We ran GGA-PBEsol on PdAu$_2$Zn [P4mm, no. 99] and found that its DOS near E$_F$ (about ±0.2 eV) is 0.292 states/eV per atom, its mean Fermi velocity ⟨v$_F$⟩ is 9.345 10⁵ m/s, its isotropic shear modulus μ (Hill approximation) is 34.00 GPa, its Young's modulus E in the Hill approximation is 95.54 GPa, its elastic stiffness coefficient c$_{11}$ is 211.8 GPa and its elastic stiffness coefficient c$_{12}$ is 136.0 GPa.